Calculated properties

## Zn2STe in P-4m2
PBE+D3 results
minimum optical phonon frequency ω<sub>min</sub> at the Γ point (imaginary modes negative): 71.28 cm^-1

## Na<sub>4</sub>ReN<sub>2</sub>S in P4/mmm
MACE-MPA-0 (machine-learned potential) results
minimum optical phonon frequency ω<sub>min</sub> at the Γ point (imaginary modes negative): 43.21 cm^-1

## Sr2BiTaO6 in R-3
GGA-PBEsol results
minimum optical phonon frequency ω<sub>min</sub> at the Γ point (imaginary modes negative): 46.81 cm^-1
one-third of the trace of the high-frequency dielectric tensor: 5.533
directionally averaged long-wavelength refractive index: 2.352
birefringence (n<sub>e</sub> − n<sub>o</sub>): -0.040

## Ge, two-dimensional crystal
RPBE results
minimum optical phonon frequency ω<sub>min</sub> at the Γ point (imaginary modes negative): -134.9 cm^-1